Task: estimate the HSE06 result for N on O's site next to N on O's site in anatase TiO2 [I41/amd] (charge -1, spin 1/2, about C1 symmetry, nucleus: Ti with 5 O at 1.92 to 2.00 Å and 1 N at 1.97 Å, 1.97 Å from the atom with the most spin) (remark: this charge is never the stable one).
Answer: ⁴⁷Ti principal hyperfine coupling constant (smallest in magnitude) 3.60 MHz, intermediate-magnitude principal value of the ⁴⁷Ti hyperfine tensor 3.94 MHz, ⁴⁷Ti principal hyperfine coupling constant (largest in magnitude) 4.51 MHz and core correction A<sub>1c</sub> to the isotropic ⁴⁷Ti HFCC -1.14 MHz